First-principles data

formula  symmetry  case  functional  remark  E_surf [J/m²]
hexagonal Cu11Al (10-10)  P-62m  thickness t = 7.6 Å  GGA-PBEsol  -  1.94
orthorhombic HfTa3Si2 (110)  Fmm2  thickness t = 6.6 Å  r²SCAN+SOC  doubtful: it includes the strain energy of another functional's geometry  2.62
CsMnBiCl6  P312  (11-20) surface, 3.4 Å film  GGA-PBEsol  -  0.17
CdZnSSe  Pmn21  (100) surface, 14.2 Å film  HSE  -  0.33